Simulation summary

When a Bi_Pt center in trigonal PtS₆Zr₂ (P-3m1, #164) (substituted fraction x = 1/4) is calculated with r²SCAN (remark: doubtful: it includes the strain energy of another functional's geometry), the ΔE_sub is 1.30 eV. We ran GGA-PBEsol on a Cd_In center (2-fold site) in monoclinic Bi₂In₂Sn (C2/m, #12) (substituted fraction x = 1/12) and found that its ΔE_sub is 0.13 eV. When a Mg_Zn center (next to 4 Au, 4 Ir and 6 Zn) in tetragonal AuIr₂Zn₃ (P4/mmm, #123) (substituted fraction x = 1/12) is calculated with optB86b-vdW (remark: doubtful: it includes the strain energy of another functional's geometry), the ΔE_sub is -0.61 eV. We ran SevenNet-l3i5 (machine-learned potential) on a Cr_Cu center in chalcopyrite AlCuS₂ (substituted fraction x = 1/10) and found that its ΔE_sub is 0.92 eV.